{"formula": "Si(110) with adsorbed H covering the rest of the surface", "case": "gain peak (mostly the Si-H stretch of SiH bonded to Ge) in the infrared difference spectrum (after less before, reacting groups only, field normal to the surface, 20 cm-1 line width) of the step SiH3* → SiH* + H2(g) (at two bonded surface atoms (Ge-SiH3 and Ge-H)), 1.3 nm² surface cell", "xc": "r2SCAN+rVV10", "remark": "not checked against measurements; this method's intensities are noisy on Si and Ge, and weak ones by twofold or more; the product may have lower forms", "IR intensity gained per cell (single-line equivalent at equal height) [km/mol]": 7.4}
{"formula": "non-crystalline In–Ga–Zn oxide with [In]:[Ga]:[Zn] = 2:1:3", "case": "O atom (bonded to 3 In and 1 Ga; 3.50 Å from the defect) at interstitial H (charge -1; as a hydroxyl; nearest metals Zn at 2.4 Å, Ga at 2.5 Å, In at 2.7 Å, In at 2.7 Å and In at 2.7 Å)", "xc": "r2SCAN", "remark": "such values missed their lab check; a learned potential made the glass; metals trap two of the electrons, and in HSE06 such forms are almost never as stable as charge +1; includes a lasting rearrangement of the glass; the sign means little, as η is near 1", "NQCC C_Q for ¹⁷O [MHz]": 2.88, "asymmetry ηQ of the quadrupole coupling tensor": 0.93}
{"formula": "amorphous In-Zn oxide (In:Zn = 1:5)", "case": "Zn atom (neighbours O at 1.99, 2.00 and 2.04 Å; H at 1.66 Å; nearest metal Zn at 2.97 Å; 1.66 Å from the defect) at interstitial H (charge -1; as H on metal; nearest metals Zn at 1.7 Å, Zn at 1.7 Å, In at 2.7 Å, In at 3.0 Å and Zn at 3.0 Å)", "xc": "HSE06 ΔSCF on r2SCAN geometries", "remark": "not checked against measurements; a learned potential made the glass; usually not the lowest form at this charge; without the cell's charged background, about 0.2 eV higher per unit of positive charge", "Zn 2p chemical shift in binding energy, referenced to the average of all Zn sites in the defect-free film [eV]": 0.30}
{"formula": "hydrogen at an interstitial site near the junction of monoclinic-phase ZrO2(001) and amorphous SiO2", "case": "6.3 Å from interface 1 in a-SiO2, bonded to 1 O for q = +1 and to 1 Si for q = -1", "xc": "HSE06", "remark": "one site in one model; a metastable level; this method missed its lab check", "defect level (+1/0) measured from the valence band edge of monoclinic ZrO2 [eV]": 4.60, "(+1/0) CTL below the CBM of m-ZrO2 [eV]": 0.61, "(+1/0) charge transition level above the a-SiO2 VBM [eV]": 5.15, "EC − Et (+1/0, a-SiO2) [eV]": 2.32}
{"formula": "vacancy-compensated Sc-doped Hf0.5Zr0.5O2 in the antipolar Pbca structure, 6.25% Sc on cation sites, 1.56% V_O on O sites", "case": "epitaxially strained to the (001) plane of the polar phase at -2% biaxial strain, in its own lowest-energy orientation, single Hf15Zr15Sc2O63 SQS", "xc": "HSE06 on r2SCAN+rVV10 geometries", "remark": "not checked against measurements", "calculated bandgap (counting any defect levels) [eV]": 5.15}
{"formula": "the reaction CCN* → C2* + N* on Ru(0001)", "xc": "rev-vdW-DF2", "remark": "this method missed its lab check", "energy barrier for the surface reaction from the adsorbed initial state [eV]": 1.08}
{"formula": "surface dissociation step SiH3N(CH3)2* + * → SiH2N(CH3)2* + H* on Ni/Si-terminated NiSi(111)", "xc": "rev-vdW-DF2", "remark": "the saddle has no imaginary mode on a rigid slab; it probably has a faster way to split; the saddle is mainly another motion than the bond's breaking", "Si–H distance in the transition state, breaking bond [angstrom]": 1.51, "Bader charge on the adsorbate in the transition state (net) [e]": -0.07, "zero-point energy correction to the forward activation energy [eV]": -0.02}
{"formula": "monoclinic HfO2", "case": "oxygen–oxygen complex (O_i–O_i), q = +2", "xc": "r2SCAN", "remark": "such values missed their lab check", "O 1s BE(defective) − BE(pristine), initial state only, single atom, 2nd highest value of 3 kinds of site at 2.9 Å from the defect centre [eV]": 0.65, "initial-state O 1s BE shift vs. pristine bulk (one atom at 2.9 Å from the defect center, highest-valued of 3 distinct environments there) [eV]": 3.06, "initial-state O 1s core-level binding energy shift relative to the pristine crystal for an atom 3.0 Å from the defect center [eV]": 0.36, "initial-state O 1s core-level binding energy shift relative to the pristine crystal for an atom 3.8 Å from the defect center [eV]": 0.29, "initial-state O 1s core-level binding energy shift relative to the pristine crystal for an atom 4.0 Å from the defect center [eV]": 0.23, "initial-state O 1s core-level binding energy shift relative to the pristine crystal for an atom 4.2 Å from the defect center [eV]": 0.41}
{"formula": "cubic GaSb", "case": "sulfur at the antimony position (S_Sb)", "xc": "DD-RSH-CAM", "remark": "this method missed its lab check", "highest thermodynamically stable charge state [e]": 1, "lowest stable net charge [e]": 0.00}
{"formula": "amorphous Si3N4, surface groups: 4.3 NH2/nm² + 4.3 NH/nm²", "case": "reaction N-H* + MoCl5 → N-MoCl4* + HCl at a full inhibitor layer of butanoic acid (bound by nPrCOOH + NH2* → C4H7O2* + NH3; 4.3 per nm²), less one molecule per cell,, surface cell area 1.16 nm²", "xc": "optB88-vdW//r2SCAN+rVV10", "remark": "not checked against measurements; from a constrained structure, not a true saddle; its edge-sharing tetrahedra may be unusually reactive; one patch of a glass that a learned potential made; the slab has a lower form; the true top may be higher", "TS energy relative to separated reactants [eV]": 0.14, "activation barrier relative to the adsorbed state [eV]": 1.23, "transition-state energy difference between the inhibited and uninhibited surfaces (inhibited − uninhibited, each at its best site) [eV]": 1.16}
{"formula": "amorphous InGaZnO4 with a low mass density of 5.24 g cm⁻³", "case": "O atom (bonded to 1 Ga and 2 Zn; 2.95 Å from the defect) at an O vacancy (charge +2; the missing O was bonded to 1 In, 1 Ga and 1 Zn; nearest metals Zn at 2.2 Å, Ga at 3.0 Å, Zn at 3.4 Å, In at 3.4 Å and Zn at 3.4 Å)", "xc": "r2SCAN", "remark": "not checked against measurements; a learned potential made the glass; the structure isn't a minimum in HSE06; includes a lasting rearrangement of the glass; without the cell's charged background, about 0.2 eV higher per unit of positive charge; with the core hole its sign may differ", "initial-state O 1s core-level shift (CLS) from the mean O binding energy in the defect-free film [eV]": -0.23, "defect-induced initial-state shift in the O 1s binding energy of the same atom [eV]": 0.15}
{"formula": "substitutional H on one Al site 2.3 Å below the Al-terminated θ-CuAl2(001) surface", "case": "H sits at the side of the vacancy, whose formation is included", "xc": "rev-vdW-DF2", "remark": "this method missed its lab check on pure metals", "substitution energy (H taken from gaseous ½ H2, Al returned to solid Al) [eV]": 1.10, "energy of segregation from the corresponding site 4.7 Å deep to this site (negative if favorable) [eV]": -0.23}
{"formula": "HfO2 (orthorhombic, (100) orientation) on Al2O3 (amorphous)", "case": "mean line of the regular O atoms inside the amorphous Al2O3 in a stack", "xc": "PBEsol on HSE06 geometries", "remark": "one small model of the interface", "site-to-site standard deviation of the initial-state O 1s binding energy shift [eV]": 0.40}
{"formula": "cubic Mo", "sg": "No. 229", "case": "freestanding 3 nm (100) film, 19 monolayers, 300 K, transport along [001], projected onto atomic spheres", "xc": "r2SCAN", "proportion of the total ballistic conductance G_bal in atomic plane 1, counting from the top [%]": 13.5, "proportion of the total ballistic conductance G_bal in atomic plane 2, counting from the top [%]": 3.2, "proportion of the total ballistic conductance G_bal in atomic plane 3, counting from the top [%]": 5.6, "proportion of the total ballistic conductance G_bal in atomic plane 4, counting from the top [%]": 3.4, "proportion of the total ballistic conductance G_bal in atomic plane 5, counting from the top [%]": 4.7, "proportion of the total ballistic conductance G_bal in atomic plane 6, counting from the top [%]": 3.9}
{"formula": "low-cristobalite SiO2(101) carrying 4.9 single (Q³) SiOH groups per 100 Å²", "case": "reaction O-SiHCl2* + NH2 → O-SiCl2* + NH3 (hydrogen abstraction by a radical; following O-H* + SiHCl3 → O-SiHCl2* + HCl; the grafted Si is bonded to one O of the surface), cell area 1.63 nm²", "xc": "rev-vdW-DF2//r2SCAN+rVV10", "remark": "not checked against measurements; no other adsorption site was searched", "reactant adsorption energy (negative if bound) [eV]": -0.06}
{"formula": "gas-phase reaction Cr(dmp)3 → Cr(dmp)2 + dmp", "case": "dmp: 3-dimethylaminopropyl", "xc": "PBE0-D3(BJ)", "remark": "not checked against measurements", "bond-breaking enthalpy at 298 K [kJ mol⁻¹]": 148.7, "reaction entropy change at 298 K, 1 bar [J/(mol K)]": 246}